Computed values

formula	symmetry	case	method	result	experiment
monoclinic Sr₄O₃F₂	C2/m, no. 12	-	DFT-HSE06	calculated smallest direct gap 4.798 eV	-
Sr2LuPO6	Fm-3m	started as Fm-3m	DFT-r2SCAN	calculated smallest direct gap 5.612 eV	-
Sr2SnTe3Se	Ama2	-	evGW0@r2SCAN	calculated smallest direct gap 2.628 eV	-
CaZnHg4Se4Te2	Cm	at 4 GPa	PBEsol+D3	calculated smallest direct gap 0.306 eV	-
monoclinic ordered Mg₀.₂₅Zn₀.₇₅S₀.₅Te₀.₅	C2, no. 5	+1.6% uniaxial strain along [100]	HISS	calculated smallest direct gap 3.110 eV; energy relative to the unstrained cell 1.170 meV/atom; uniaxial stress, positive in tension 0.966 GPa	-
monoclinic Co₂SbAsSe₂	P2₁, no. 4	on the lattice of Co2SbAsS2	SOGGA11-X	calculated smallest direct gap 3.258 eV	-
trigonal SrMgCu₂As₂	P-3m1, no. 164	-	DFT-HSE06	calculated smallest direct gap 0.685 eV; hole mass (harmonic mean over directions) 0.118 m_e	-
rhombohedral Cs₃SbTe₃	R3m, no. 160	-	GW (G₀W₀@r2SCAN)	calculated smallest direct gap 2.445 eV	-
rhombohedral In₅Ga₂P₅As₂	R3m, no. 160	-	GW (G₀W₀@PBE)	calculated smallest direct gap 0.850 eV	-
monoclinic LiSr₂LaSe₄	P2/m, no. 10	-	DFT-HSE06	calculated smallest direct gap 2.250 eV; hole mass (harmonic mean over directions) 0.730 m_e; shear modulus (Hill average) 26.10 GPa; Young's modulus (Hill average) 65.33 GPa; Poisson's ratio (Hill average) 0.252; longitudinal speed of sound in a polycrystal 4.129 km/s	-
Cu2S	P43212	-	PBEsol+U	calculated smallest direct gap 1.001 eV	Cu2S (γ): smallest direct gap = 1.7 eV (film, 300 K, transmission and reflection)
tetragonal BeZnS₂	P-4m2, no. 115	-	r2SCANh	calculated smallest direct gap 4.248 eV	-